First-principles data

Within r2SCAN on r2SCAN+rVV10 geometries, a C atom (in C4H12NSi; bonded to N and 3 C) of the adsorbed product of the step O-H* + SiH2(NHtBu)2 → O-SiH2(NHtBu)* + tBuNH2 on (101)-oriented α-cristobalite SiO₂ with a single-silanol surface concentration of 4.9 × 10¹⁴ cm⁻² (coverage 0.61 per nm²) (remark: the product may have lower forms) is found to have a Bader charge on C in the ground state of 0.39 e, a q_Bader(C) with the core hole (hole charge included) of -0.71 e and a ΔN_Bader of the adsorbate (core-hole state minus ground state, overestimates charge transfer) of 0.08.

Within r2SCAN on r2SCAN+rVV10 geometries, a C atom (bonded to 3 H and C) of intact adsorbed SiMe3(OEt) on hydroxylated monoclinic HfO2(-111), with 2.3 terminal OH and 2.3 bridging OH per nm² (coverage 0.76 per nm²) is found to have a Bader charge on C in the ground state of 0.03 e, a q_Bader(C) with the core hole (hole charge included) of -1.09 e and a ΔN_Bader of the adsorbate (core-hole state minus ground state, overestimates charge transfer) of 0.08.

A C atom (in CH3; bonded to 3 H, and to 3 Mo of the surface; one of 2 alike) of the adsorbed product of the step AlMe2* → AlMe* + Me* (earlier: AlMe3 monomer dissociates at its bond to Me) on bare Mo(110) (coverage 0.89 per nm²) was studied in r2SCAN on r2SCAN+rVV10 geometries (remark: the product may have lower forms), where its Bader charge on C in the ground state equals -0.58 e, its q_Bader(C) with the core hole (hole charge included) equals -1.30 e and its ΔN_Bader of the adsorbate (core-hole state minus ground state, overestimates charge transfer) equals 0.63.

A C atom (in C2H6N; bonded to 3 H and N; C-N 1.44 Å) of the adsorbed product of the step Ta(NMe2)5 → Ta(NMe2)4* + NMe2* on uncovered (0001) face of ruthenium (coverage 0.99 per nm²) was studied in r2SCAN on r2SCAN+rVV10 geometries (remark: the product may have lower forms), where its Bader charge on C in the ground state equals 0.37 e, its q_Bader(C) with the core hole (hole charge included) equals -0.77 e and its ΔN_Bader of the adsorbate (core-hole state minus ground state, overestimates charge transfer) equals 0.66.

A C atom (in C9H17HfN2; bonded to 3 H and N; one of 4 alike) of the adsorbed product of the step Si-H* + HfCp(NMe2)3 → Si-Hf(C5H5)(NMe2)2* + HNMe2 on H/Si(100)-(2×1) (1 ML, one H per dimer atom) (coverage 0.85 per nm²) was studied in r2SCAN on r2SCAN+rVV10 geometries (remark: the product may have lower forms), where its Bader charge on C in the ground state equals 0.43 e, its q_Bader(C) with the core hole (hole charge included) equals -0.72 e, its ΔN_Bader of the adsorbate (core-hole state minus ground state, overestimates charge transfer) equals 0.16 and its max–min spread in initial-state C 1s chemical shifts among like atoms equals 0.10 eV.

Within r2SCAN on r2SCAN+rVV10 geometries, a C atom (bonded to 2 H and 2 C; one of 2 alike) of intact adsorbed BuOH on a-Al₂O₃ with OH coverage of 7.2 nm⁻² (coverage 0.90 per nm²) (remark: one small patch, and a learned potential made the glass; the surface is metastable, as it has a lower form) is found to have a Bader charge on C in the ground state of 0.08 e, a q_Bader(C) with the core hole (hole charge included) of -1.05 e, a ΔN_Bader of the adsorbate (core-hole state minus ground state, overestimates charge transfer) of 0.07 and a max–min spread in initial-state C 1s chemical shifts among like atoms of 0.17 eV.

A C atom (in C8H13Pt; bonded to H, 2 C and Pt; one of 2 alike) of the adsorbed product of the step Pt(MeCp)Me3 → Pt(MeCp)Me2* + Me* on uncovered (111) face of iridium (coverage 0.98 per nm²) was studied in r2SCAN on r2SCAN+rVV10 geometries (remark: the product may have lower forms), where its Bader charge on C in the ground state equals -0.17 e, its q_Bader(C) with the core hole (hole charge included) equals -1.23 e, its ΔN_Bader of the adsorbate (core-hole state minus ground state, overestimates charge transfer) equals 0.90 and its max–min spread in initial-state C 1s chemical shifts among like atoms equals 0.32 eV.